Calculated properties

harmonic transition-state theory on rev-vdW-DF2 run on acac ligand detachment from Mo(acac)3* to give Mo(acac)2* + acac* on Mo(110) with Si preadsorbed at 11.4 × 10¹⁴ atoms/cm², 1.75 nm² cell, acac: acetylacetonate (remark: this method missed its lab check on clean surfaces' barriers; the barrier may be far too high, as the path may not begin at the reactant's lowest pose; the path may rise further; only an estimate, as no saddle converged; may be too fast, as any rise to the separated fragments isn't counted) finished: log10 of the forward rate constant in s⁻¹ at 200 °C = 0.2, log10 of the forward rate constant in s⁻¹ at 300 °C = 2.5, log10 of the forward rate constant in s⁻¹ at 400 °C = 4.2, log₁₀ of the surface reaction probability per collision from the gas phase at 300 °C = -5.1
harmonic transition-state theory on rev-vdW-DF2 run on dissociation of adsorbed N2H4 into 2 adsorbed NH2 on Ru(0001) at an O precoverage of 5.9 nm⁻², simulation cell of 1.02 nm² in the surface plane (remark: this method missed its lab check on clean surfaces' barriers) finished: log10 of the forward rate constant in s⁻¹ at 200 °C = 9.6, log10 of the forward rate constant in s⁻¹ at 300 °C = 10.2, log10 of the forward rate constant in s⁻¹ at 400 °C = 10.7, log10 of the reverse rate constant in s⁻¹ at 300 °C, per site at unit coverages = 0.3